Within DD-r2SCAN + one-dimensional multiphonon theory with HSE06 coupling, a N substitutional on O in m-hafnium dioxide (O site surrounded by 4 Hf atoms averaging 2.20 Å away, m_tot(q = 0) = 1 μB, m_tot(q = -1) = 0 μB, q = 0 not in its ground-state configuration) (remark: one charge is never the lowest (negative U); the host also self-traps holes; other routes probably dominate; depends on where the coupling is taken; such values missed their lab check badly, and real capture can be far faster) is found to have a σ_p(T = 300 K) for direct multiphonon capture of a hole at a defect of charge -1 of 6.4e-17 cm².